According to r²SCAN+SOC, AuSnSb [P3m1] (under 1.5 GPa pressure) has a DOS within ~0.2 eV of EF of 0.413 states/eV per atom and a mean Fermi speed of 11.20 10⁵ m/s. According to HSE12s, CoPdPt2N [P4/mmm] (remark: doubtful: it relaxed to a cell whose proportions differ from the given one's by over 8%) has a DOS within ~0.2 eV of EF of 0.289 states/eV per atom, a spin polarisation in the vicinity of the Fermi level of -15.75 % and a largest local spin magnetic moment μ_spin of 2.703 Bohr magnetons. At the hybrid DFT (HSE06) level, Zr2VB4 [Immm] (ε_biax = -2.4% in the (001) plane) shows a DOS within ~0.2 eV of EF of 0.318 states/eV per atom, a strain-induced change in total energy of 14.30 meV per atom and a ⟨σ∥⟩ (tension positive) of -9.233 GPa. According to mBEEF, Pt3Au2 [P-3m1] (ε_biax = +2% in the (11-20) plane) has a DOS within ~0.2 eV of EF of 0.835 states/eV per atom, a strain-induced change in total energy of 11.62 meV per atom and a ⟨σ∥⟩ (tension positive) of 6.121 GPa. According to AM05, CaMg [Pm-3m] (using the CaZn cell parameters) has a DOS within ~0.2 eV of EF of 0.820 states/eV per atom, a mean Fermi speed of 5.062 10⁵ m/s, a direction-averaged ωp of 5.356 eV and a bulk resistivity × MFP, directional mean of 10.28 10⁻¹⁶ Ω m². At the WC level, Pt3Al [Pm-3m] shows a DOS within ~0.2 eV of EF of 0.682 states/eV per atom and a mean Fermi speed of 3.846 10⁵ m/s. According to LDA+SOC, TaSi2C3 [P3m1] (+2% [0001] uniaxial strain, lateral dimensions fixed) has a DOS within ~0.2 eV of EF of 0.433 states/eV per atom. At the OFR2 level, tetragonal MoB (ε_biax = +0.8% in the (100) plane) shows a DOS within ~0.2 eV of EF of 0.341 states/eV per atom, a strain-induced change in total energy of 2.435 meV per atom and a ⟨σ∥⟩ (tension positive) of 4.924 GPa. At the DFT (PBEsol) level, ZrCu2Ni2Ga [Imm2] (ε_biax = -1% in the (001) plane) shows a DOS within ~0.2 eV of EF of 0.706 states/eV per atom, a strain-induced change in total energy of 1.662 meV per atom and a ⟨σ∥⟩ (tension positive) of -2.058 GPa. According to DFT (r2SCAN), HfPt2Se3Te3 [P3m1] has a DOS within ~0.2 eV of EF of 0.215 states/eV per atom. According to DFT (LDA), TaNbSi3C5 [P3m1] (under 1.5 GPa pressure) (remark: doubtful: the average over energy may be far from the value at the Fermi level itself, and can even change the other way) has a DOS within ~0.2 eV of EF of 0.354 states/eV per atom. At the DFT (r2SCAN) level, Pt5Al3 [Cmmm] shows a DOS within ~0.2 eV of EF of 0.292 states/eV per atom.